compound; symmetry; method; E above hull [meV per atom]; cohesive energy [eV atom⁻¹]; calculated density [g/cm³]; formation energy with SOC [eV atom⁻¹]
Na3Ba2USe6; C2/m, no. 12; r2SCAN+rVV10; 24; 4.23; 4.97; -1.733